Relaxed structures from a DFT study of the reaction SiH2* → SiH* + H* (decomposition of an adsorbed fragment; the group's H moves to a surface Si atom that is two bonds from its site) bridging the two atoms of one dimer (Si and Si) on otherwise clean Si0.5Ge0.5(001)-2×1, strained to the lattice of Si (−2.0%)

They can include metastable forms and reference structures, such as a clean host or a free molecule. Learned potentials proposed many of the starting structures, and made any amorphous part.

A slab (Ge55H36Si58), relaxed in r2SCAN+rVV10 with the first 64 atoms held:
149
Lattice="15.3748 0 0 0 15.3748 0 0 0 25" pbc="T T F"
H 1.922 0.803 6.033
H 5.766 0.766 6
H 9.609 0.803 6.033
H 13.453 0.766 6
H 1.922 3.04 6.033
H 9.609 3.04 6.033
H 5.766 3.078 6
H 13.453 3.078 6
H 1.922 4.647 6.033
H 5.766 4.647 6.033
H 9.609 4.61 6
H 13.453 4.61 6
H 1.922 6.884 6.033
H 5.766 6.884 6.033
H 9.609 6.921 6
H 13.453 6.921 6
H 1.922 8.453 6
H 5.766 8.453 6
H 9.609 8.453 6
H 13.453 8.491 6.033
H 13.453 10.728 6.033
H 1.922 10.765 6
H 5.766 10.765 6
H 9.609 10.765 6
H 1.922 12.335 6.033
H 5.766 12.335 6.033
H 9.609 12.297 6
H 13.453 12.335 6.033
H 1.922 14.571 6.033
H 5.766 14.571 6.033
H 9.609 14.609 6
H 13.453 14.571 6.033
Si 1.922 1.922 7.018
Ge 5.766 1.922 7.018
Si 9.609 1.922 7.018
Ge 13.453 1.922 7.018
Si 1.922 5.766 7.018
Si 5.766 5.766 7.018
Ge 9.609 5.766 7.018
Ge 13.453 5.766 7.018
Ge 1.922 9.609 7.018
Ge 5.766 9.609 7.018
Ge 9.609 9.609 7.018
Si 13.453 9.609 7.018
Si 1.922 13.453 7.018
Si 5.766 13.453 7.018
Ge 9.609 13.453 7.018
Si 13.453 13.453 7.018
Si 0 1.922 8.424
Ge 3.844 1.922 8.424
Si 7.687 1.922 8.424
Ge 11.531 1.922 8.424
Ge 0 5.766 8.424
Si 3.844 5.766 8.424
Ge 7.687 5.766 8.424
Ge 11.531 5.766 8.424
Ge 0 9.609 8.424
Si 3.844 9.609 8.424
Si 7.687 9.609 8.424
Si 11.531 9.609 8.424
Ge 0 13.453 8.424
Ge 3.844 13.453 8.424
Si 7.687 13.453 8.424
Si 11.531 13.453 8.424
Si 7.675 0.001 9.784
Si 15.325 0.029 9.808
Ge 7.65 3.816 9.83
Si 11.583 3.84 9.827
Ge 15.324 3.815 9.845
Si 3.883 3.868 9.783
Ge 3.852 7.687 9.828
Ge 11.542 7.719 9.847
Si 15.36 7.687 9.819
Ge 3.867 11.503 9.829
Si 7.692 11.529 9.769
Si 11.554 11.533 9.776
Si 15.356 11.536 9.821
Ge 3.835 -0.001 9.874
Ge 7.685 7.71 9.863
Ge 11.557 15.345 9.858
Si 1.85 0.028 11.147
Ge 1.971 3.815 11.145
Si 1.883 7.717 11.138
Si 1.9 11.512 11.119
Si 9.617 11.523 11.077
Si 9.567 15.347 11.145
Ge 9.637 3.788 11.156
Si 9.624 7.714 11.214
Si 13.48 0.009 11.294
Ge 5.725 3.849 11.315
Si 13.425 3.822 11.301
Ge 13.488 7.723 11.306
Ge 5.823 11.513 11.281
Ge 13.452 11.561 11.282
Ge 5.8 15.372 11.308
Ge 5.759 7.69 11.365
Si 9.617 13.419 12.436
Si 1.919 1.896 12.523
Si 9.589 1.853 12.521
Ge 1.923 5.792 12.535
Si 1.908 9.627 12.465
Si 9.604 9.659 12.48
Ge 1.9 13.447 12.496
Ge 9.597 5.747 12.55
Si 13.435 1.923 12.681
Si 13.5 9.645 12.735
Si 13.476 13.499 12.721
Ge 5.717 1.917 12.802
Ge 13.511 5.745 12.753
Ge 5.779 5.751 12.845
Ge 5.764 9.63 12.832
Ge 5.768 13.434 12.783
Ge 11.456 1.839 14.037
Ge 0.035 1.871 14.036
Si 0.107 9.551 14
Si 3.675 9.7 14.032
Si 7.849 9.667 14.041
Ge 11.461 9.663 13.986
Si 7.837 13.408 13.992
Ge 11.432 13.578 13.986
Si 3.687 1.996 14.077
Ge 7.768 2.023 14.139
Ge 11.511 5.791 14.144
Si 0.099 5.922 14.12
Si 3.74 13.272 14.079
Si 0.037 13.58 14.072
Ge 3.763 5.633 14.221
Ge 7.815 5.663 14.2
Si 8.749 0.001 14.828
Si 0.947 3.895 14.844
Si 2.798 7.693 14.818
Si 0.943 11.576 14.779
Si 10.519 3.819 14.9
Ge 2.857 15.309 14.881
Si 8.387 7.736 15.224
Si 10.812 7.759 15.229
Si 8.447 11.56 15.29
Ge 10.878 11.61 15.292
Si 0.568 7.774 15.526
Ge 0.476 0.005 15.688
Ge 3.202 3.74 15.748
Ge 3.215 11.482 15.66
Ge 11.021 15.369 15.68
Ge 8.269 3.811 15.827
H 7.861 11.589 16.66
H 11.46 11.6 16.713
Si 9.604 7.805 17.203
H 9.623 6.572 18.03
H 9.615 9.041 18.025

A slab (Ge55H34Si58), relaxed in r2SCAN+rVV10 with the first 64 atoms held:
147
Lattice="15.3748 0 0 0 15.3748 0 0 0 25" pbc="T T F"
H 1.922 0.803 6.033
H 5.766 0.766 6
H 9.609 0.803 6.033
H 13.453 0.766 6
H 1.922 3.04 6.033
H 9.609 3.04 6.033
H 5.766 3.078 6
H 13.453 3.078 6
H 1.922 4.647 6.033
H 5.766 4.647 6.033
H 9.609 4.61 6
H 13.453 4.61 6
H 1.922 6.884 6.033
H 5.766 6.884 6.033
H 9.609 6.921 6
H 13.453 6.921 6
H 1.922 8.453 6
H 5.766 8.453 6
H 9.609 8.453 6
H 13.453 8.491 6.033
H 13.453 10.728 6.033
H 1.922 10.765 6
H 5.766 10.765 6
H 9.609 10.765 6
H 1.922 12.335 6.033
H 5.766 12.335 6.033
H 9.609 12.297 6
H 13.453 12.335 6.033
H 1.922 14.571 6.033
H 5.766 14.571 6.033
H 9.609 14.609 6
H 13.453 14.571 6.033
Si 1.922 1.922 7.018
Ge 5.766 1.922 7.018
Si 9.609 1.922 7.018
Ge 13.453 1.922 7.018
Si 1.922 5.766 7.018
Si 5.766 5.766 7.018
Ge 9.609 5.766 7.018
Ge 13.453 5.766 7.018
Ge 1.922 9.609 7.018
Ge 5.766 9.609 7.018
Ge 9.609 9.609 7.018
Si 13.453 9.609 7.018
Si 1.922 13.453 7.018
Si 5.766 13.453 7.018
Ge 9.609 13.453 7.018
Si 13.453 13.453 7.018
Si 0 1.922 8.424
Ge 3.844 1.922 8.424
Si 7.687 1.922 8.424
Ge 11.531 1.922 8.424
Ge 0 5.766 8.424
Si 3.844 5.766 8.424
Ge 7.687 5.766 8.424
Ge 11.531 5.766 8.424
Ge 0 9.609 8.424
Si 3.844 9.609 8.424
Si 7.687 9.609 8.424
Si 11.531 9.609 8.424
Ge 0 13.453 8.424
Ge 3.844 13.453 8.424
Si 7.687 13.453 8.424
Si 11.531 13.453 8.424
Si 7.675 0 9.785
Si 15.325 0.028 9.808
Ge 7.653 3.819 9.836
Si 11.579 3.844 9.835
Ge 15.325 3.814 9.842
Si 3.882 3.867 9.781
Ge 3.849 7.686 9.824
Ge 11.544 7.718 9.845
Si 15.363 7.686 9.815
Ge 3.869 11.502 9.829
Si 7.697 11.528 9.775
Si 11.554 11.533 9.778
Si 15.357 11.536 9.82
Ge 3.834 0 9.873
Ge 7.684 7.71 9.861
Ge 11.556 15.345 9.858
Si 1.85 0.026 11.147
Ge 1.972 3.813 11.143
Si 1.883 7.715 11.137
Si 1.901 11.511 11.118
Si 9.623 11.528 11.09
Si 9.568 15.351 11.147
Ge 9.634 3.802 11.18
Si 9.625 7.722 11.21
Si 13.48 0.006 11.294
Ge 5.722 3.842 11.311
Si 13.429 3.816 11.297
Ge 13.493 7.717 11.297
Ge 5.823 11.513 11.283
Ge 13.453 11.56 11.282
Ge 5.798 15.371 11.306
Ge 5.754 7.686 11.357
Si 9.612 13.423 12.45
Si 1.92 1.894 12.522
Si 9.591 1.855 12.528
Ge 1.924 5.789 12.532
Si 1.907 9.626 12.463
Si 9.601 9.657 12.489
Ge 1.899 13.444 12.496
Ge 9.595 5.786 12.585
Si 13.436 1.92 12.681
Ge 13.521 5.739 12.739
Si 13.502 9.637 12.723
Si 13.476 13.497 12.722
Ge 5.72 1.913 12.803
Ge 5.771 5.746 12.832
Ge 5.758 9.622 12.823
Ge 5.765 13.436 12.782
Ge 11.46 1.835 14.04
Ge 0.036 1.868 14.034
Si 0.105 9.548 13.995
Si 7.835 9.649 14.037
Ge 11.478 9.628 13.989
Si 3.674 9.698 14.029
Si 7.825 13.401 14
Ge 11.44 13.574 13.999
Si 3.688 1.993 14.076
Ge 7.768 2.02 14.143
Ge 11.542 5.797 14.147
Si 0.101 5.919 14.113
Si 3.738 13.269 14.077
Si 0.036 13.579 14.072
Ge 3.764 5.629 14.217
Ge 7.783 5.682 14.215
Si 0.95 3.892 14.839
Si 2.799 7.69 14.813
Si 0.939 11.572 14.776
Si 8.743 15.368 14.83
Si 10.534 3.825 14.889
Ge 2.857 15.307 14.881
Si 8.347 7.739 15.269
Si 10.887 7.75 15.285
Si 8.432 11.542 15.28
Ge 10.874 11.586 15.295
Si 0.569 7.77 15.519
Ge 0.476 0.003 15.688
Ge 3.204 3.739 15.746
Ge 3.212 11.479 15.658
Ge 11.017 15.37 15.684
Ge 8.29 3.819 15.817
H 7.844 11.571 16.649
Si 9.617 7.794 17.221
H 9.627 6.286 17.401
